Computed values

Formula, Symmetry, System, Functional, Remark, Result
H atom adsorbed on Rh(111) at a H precoverage of 10.2 nm⁻², -, A = 1.57 nm², rev-vdW-DF2, this method missed its lab check on clean surfaces; the clean surface's cell may differ in width, adsorption energy relative to that on the clean surface (positive = destabilized) 0.04 eV
*SiH2N(C(CH3)(NCH3))(CH3) → *Me-amd + *SiH2 over Ru(10-15), -, "Me-amd: N,N'-dimethylacetamidinate", RPBE//rev-vdW-DF2, not checked against measurements, reaction energy with each species adsorbed separately -0.55 eV
clean Si(001)-(2×1) under −1.5% biaxial strain, -, "reaction N (adatom) + Si (top layer) → N (top layer) + Si (adatom) (an adatom's exchange into the top layer), surface supercell of 2.29 nm²", HSE06-D3(BJ)//r2SCAN+rVV10, not checked against measurements, "reaction barrier 1.05 eV; reverse barrier 0.47 eV; ΔE‡_overall, largest rise from any state to a subsequent one 1.05 eV"
gas-phase dissociation YCl2(OMe) → YCl2 + OCH3, -, -, r2SCAN-D4//ωB97X-D3(BJ), not checked against measurements, "bond strength (BDE, 0 K) 4.86 eV"
"Mo_Ti in Al3Ti(110) (Al-terminated, site depth 1.3 Å)", -, -, r2SCAN+rVV10 on rescaled rev-vdW-DF2 geometries, the same calculation in rev-vdW-DF2 missed its lab check on pure metals, formation energy of substitutional Mo on the Ti site (referenced to the elemental solids) 0.05 eV; segregation energy ΔE_seg referenced to a like site 4.0 Å beneath the surface (negative values favour this site) -0.05 eV
amorphous-phase InGaZnO4, -, "O atom (neighbours Ga at 1.84 Å (which has 4 O), In at 2.11 Å (5 O), In at 2.14 Å (5 O)), pristine, quenched model 3, 1 eV broadening, energies calibrated against the measured ZnO peak", r2SCAN with half a core hole, such values missed their lab check; a learned potential made the glass, "E_onset (O K-edge, σ = 0.25 Mb) 531.31 eV; intensity-weighted mean energy of the O K-edge absorption (528–548 eV) 538.90 eV; X-ray absorption peak energy E_p (O K edge, 1st of 2 peaks) 538.9 eV; hν at the 2nd of 2 O K-edge absorption maxima 543.5 eV"
the reaction cyclo[CH(SiH2)CHCHCHCH]* → cyclo[CH(SiH)CHCHCHCH]* + H* on Si-terminated tetragonal MoSi2(112), -, -, harmonic transition-state theory on rev-vdW-DF2, this method missed its lab check on barriers; the surface itself rearranges; the saddle has no imaginary mode on a rigid slab, "log10 of the forward rate constant in s⁻¹ at 200 °C 7.9; log10 of the forward rate constant in s⁻¹ at 300 °C 8.9; log10 of the forward rate constant in s⁻¹ at 400 °C 9.6; log10 k_b (s⁻¹ per site, unit coverages) at 300 °C 7.6"
bare W(110) versus β-Si3N4(0001) with 6.0 OH and 6.0 NH per nm², -, "initial uptake of tetrakis(dimethylamido)hafnium after the inhibitor bis(dimethylamino)dimethylsilane (100 Pa; a full layer wherever it stays), precursor at 10 Pa", transition-state theory on rev-vdW-DF2//r2SCAN+rVV10 (no better than guessing on published processes), "this method missed its lab check on sticking probabilities; first steps on ideal surfaces, not a film's selectivity; the slab has a lower form; this approach missed its lab check on selectivity; uptake on W(110) may be too high; uptake on hydroxylated Si3N4 is rough", "lg of the uptake rate on W(110) relative to that on hydroxylated Si3N4, at 150 °C -21.8; lg of the uptake rate on W(110) relative to that on hydroxylated Si3N4, at 250 °C -19.7; lg of the uptake rate on W(110) relative to that on hydroxylated Si3N4, at 350 °C -17.9"
gas-phase reaction NbCl5 + HF → NbFCl4 + HCl, -, -, PBE0-D3(BJ), not checked against measurements, ΔH_298K for the reaction -19.2 kJ mol⁻¹; ΔS of reaction at T = 298 K and p = 1 bar 10 J/(mol K)
V_In + H near the interface of a-Al2O3 on a-In3GaZn2O8, -, "d_int = 2.3 Å (in a-In3GaZn2O8, from interface #1)", HISS, one site in one model; the glass itself may hold the carrier; the passivant doesn't stay bonded at the defect; the defect moves or rebonds away from this site; includes a wider rearrangement of the stack; its depth differs with its charge; the same calculation in HSE06 missed its lab check, (+3/+2) charge transition level above the a-In3GaZn2O8 VBM 0.66 eV
amorphous oxide with a metal composition of In:Ga:Zn = 1:2:1, -, "Ga atom (bonded to 5 O; 3.79 Å from the defect) at an O vacancy (charge 0; the missing O was bonded to 3 Ga; nearest metals Ga at 1.6 Å, Ga at 1.6 Å, Ga at 2.4 Å, Ga at 3.2 Å and Zn at 3.4 Å)", HSE06 on r2SCAN geometries, such values missed their lab check; a learned potential made the glass, ⁷¹Ga quadrupolar coupling constant C_Q 10.2 MHz
reaction MoO2(acac)2(g) + 7/4 CO(g) → Mo(s) + 7/4 CH3CHCHC(CH3)O(g) + 3 CO2(g), -, acac: acetylacetonate, CCSD(T) with measured sublimation enthalpies, -, 298 K reaction enthalpy -0.22 eV
"tricarbonyl(1,3-cyclohexadiene)ruthenium adsorbed on α-cristobalite SiO2(101) with 2.4 OSiMe3 and 2.4 OH per nm²", -, "non-dissociative adsorption, θ = 0.61 nm⁻²", r2SCAN+rVV10, "distant slab atoms move, so it may depend on the cell's size; one of several forms of this termination", net Bader charge of the adsorbate -0.01 e; vacuum level shift ΔE_vac due to adsorption -0.33 eV
isolated V⁰–Zn⁰ atom pair, -, "lowest state found, head-on (180° c.m. scattering), c.m. energies", scalar-relativistic r2SCAN, not checked against measurements, distance of closest approach at 300 eV 0.731 Å; distance of closest approach at 1000 eV 0.523 Å; distance of closest approach at 3000 eV 0.3646 Å
SiI* dissociation to I* and Si* on the Si-terminated (112) surface of tetragonal WSi2, -, -, r2SCAN+rVV10//rev-vdW-DF2, not checked against measurements, reaction energy with each species adsorbed separately -0.50 eV
the gas-phase reaction GeMe3(OiPr) → GeMe3 + OiPr, -, -, a collision-limit estimate on CCSD(T)//PBE0-D3(BJ), not checked against measurements, log10 of an upper bound on the high-pressure rate constant in s⁻¹ at 200 °C -25.6; log10 of an upper bound on the high-pressure rate constant in s⁻¹ at 300 °C -17.7; log10 of an upper bound on the high-pressure rate constant in s⁻¹ at 400 °C -12.2
gas-phase ion-pair dissociation e⁻ + AsH2(OH) → AsH(OH)⁺ + H⁻ + e⁻, -, -, r2SCAN-D4//ωB97X-D3(BJ), not checked against measurements, 0 K thermochemical limit for the reaction 10.61 eV
reactant complex (RC) for the abstraction SiH2Cl2(g) + O(g) → SiHCl2(g) + OH(g), -, total spin 1, r2SCAN-D4//ωB97X-D3(BJ), not checked against measurements, 298 K enthalpy referenced to the isolated reactants -10.0 kJ mol⁻¹
amorphous In-Zn oxide (In:Zn = 1:3), -, "In atom (bonded to 6 O; 3.45 Å from the defect) at an O vacancy holding two H (charge 0; as two H on metals; the missing O was bonded to 1 In and 3 Zn; nearest metals Zn at 2.1 Å, Zn at 2.1 Å, Zn at 2.3 Å, In at 2.3 Å and Zn at 3.2 Å)", r²SCAN, not checked against measurements; a learned potential made the glass; with the core hole its sign may differ, "In 1s binding energy shift without final-state effects, relative to the In average in the defect-free film -0.15 eV; ΔE_B(In 1s, initial state) with respect to the same site in the defect-free cell 0.03 eV"
bare GaAs(110), -, "O atom (in O2; bonded to O, and to As and Ga of the surface) of reacted O3 (split into O2 (on As and Ga) and O (on Ga)), coverage 0.74 per nm²", r2SCAN on r2SCAN+rVV10 geometries, "other products may be lower; less sure, as electrons probably drifted into a level that the hole pulls down", atoms-in-molecules (AIM) charge on O with the core vacancy present and its charge counted -0.46 e; core-hole-induced increase in the adsorbate's Bader electron count (overestimates CT) 0.69
monoclinic HfO2(010) between W(110) electrodes, -, Hf atom (bonded to 4 O at 2.03 to 2.17 Å and 3 W at 3.03 to 3.61 Å; 3.0 Å into the monoclinic HfO2(010) from the electrode's outer plane) in a stack, PBEsol ΔSCF on r2SCAN geometries, "atoms' shifts narrowly missed their lab check; one small model of the interface; a final state screened by an electron from the metal, up to 1 eV under the poorly screened one; the oxide's binding energies are probably too high", "Hf 4f core-level shift relative to the free HfF4 molecule (solid BE from E_F, molecular BE from E_vac) -8.92 eV"
gaseous tBuCl, -, name: tert-butyl chloride, ωB97M-V//ωB97X-D3(BJ), the ion is at best metastable, positive-ion energy change on relaxing from the neutral's geometry -0.27 eV
gaseous MoBr2, -, -, PBE0-D3(BJ), -, permanent electric dipole moment 2.49 D; HOMO level -6.63 eV; calculated H-L gap 2.98 eV; vibrational zero-point energy 3.7 kJ mol⁻¹; S°_298 335 J/(mol K); harmonic wavenumber of the strongest infrared band 314 cm-1
3C-SiC, -, "Si-site B, 3C polytype, charge 0, spin 1/2, about C3v symmetry, nucleus: C with 4 Si at 1.89 to 1.90 Å, 2.96 Å from the atom with the most spin, mean of 3 alike", DD-PBE0 on HSE06 geometries, -, A_iso(¹³C) 12.9 MHz; ¹³C anisotropic hyperfine parameter b (A∥ = a + 2b) 4.98 MHz; integrated spin magnetization in the atom's Voronoi volume 0.045 electrons
gas-phase ion-pair formation e⁻ + ZnEt(NH2) → ZnEt⁺ + NH2⁻ + e⁻, -, -, CCSD(T)//ωB97X-D3(BJ), not checked against measurements, 0 K thermochemical limit for the reaction 9.93 eV
As substituting for Si at the Σ7 (321)[-111] symmetric tilt grain boundary in diamond-cubic Si, -, "substituting for Si 1.0 Å from the boundary plane, charge 0, one solute atom per 1.66 nm²", r²SCAN, "not checked against measurements; a carrier is delocalized, so it depends on the cell's size", energy of the segregated solute minus that of the solute on a substitutional site in bulk Si -0.12 eV
bare W(110) slab, -, "reaction [C4H7O]* + HfI4 → I* + [C4H7O]HfI3* at a full inhibitor layer of butanal (bound by butanal → C4H7O* + ½ H2; 4.0 per nm²), 1.48 nm² supercell, gas pressure 10 Pa", transition-state theory on rev-vdW-DF2//r2SCAN+rVV10, "not checked against measurements; a product has no bond to the surface, and might desorb; from a constrained structure, not a true saddle; the product can fall back, so it assumes a further step that takes 1 s; the top may be a constrained point on the way into the layer; with estimated vibrations", "log₁₀ of the net reaction rate per surface site (s⁻¹) at 150 °C, side reactions ignored -7.5; log₁₀ of the net reaction rate per surface site (s⁻¹) at 250 °C, side reactions ignored -8.8; log₁₀ of the net reaction rate per surface site (s⁻¹) at 350 °C, side reactions ignored -9.7"
CuAu-I ordered In0.5Ga0.5As, -, "As-site O, In and Ga in alternate (001) planes (the real alloy is mostly random), charge +1, atom: As with 2 Ga at 2.41 to 2.49 Å and 2 In at 2.64 to 2.66 Å, 4.6 Å from the defect", r²SCAN, -, ground-state q_Bader(As) -0.69 e; change in As Bader charge relative to the perfect crystal 0.00 e
Y5Ge4, Cmce, "r2SCAN structure, axes b < c < a", LAK + Boltzmann transport with a constant mean free path, the same calculation in r2SCAN missed its lab check; so anisotropic that a polycrystal's value can lie far from the mean, "295 K ordinary Hall coeff. (low field, B along a, − for electrons, + for holes) 12.9 ×10⁻¹⁰ m³/C; initial slope dρ_H/dB of the ordinary Hall resistivity for B ∥ b at 295 K (negative if electron-like) 5.72 ×10⁻¹⁰ m³/C; initial slope dρ_H/dB of the ordinary Hall resistivity at 295 K for B ∥ c (negative if electron-like) 2.43 ×10⁻¹⁰ m³/C; ordinary ⟨R_H⟩ (295 K, B → 0, orientation average) 7.02 ×10⁻¹⁰ m³/C"
polar o-Hf0.5Zr0.5O2 with 12.5% of the cations replaced by Sb and 3.12% of the O sites left vacant as compensation, -, "fully relaxed (zero stress), one Hf14Zr14Sb4O62 SQS realization, single ferroelectric domain, Voigt axes 1 ∥ long lattice vector and 3 ∥ P counted from fluorite", HSE, "not checked against measurements; uncertain, as one strain is very soft", piezo coefficient d31 -8.9 pm/V; piezo coefficient d32 -3.4 pm/V; piezo coefficient d15 -28.9 pm/V; piezo coefficient d24 9.6 pm/V
subsurface interstitial H under the Ni-terminated δ-Ni2Si(100) surface, -, "axes b < a < c, 1.9 H atoms/nm², most stable site 2.15 to 4.3 Å deep", rev-vdW-DF2, this method missed its lab check on pure metals, ΔE relative to on-surface H 1.16 eV
Si(001)-(2×1) with H on the surrounding sites and one subsurface Sn atom right under the reaction site, -, "reaction SiH2Cl2(g) → SiH2Cl* + Cl* (dissociative adsorption) at the two atoms of one dimer (bare Si and bare Si), surface supercell of 2.36 nm²", rev-vdW-DF2//r2SCAN+rVV10, not checked against measurements, ΔE_ads before reaction (negative if bound) -0.40 eV; energy change on going from the separated reactants to the product -2.17 eV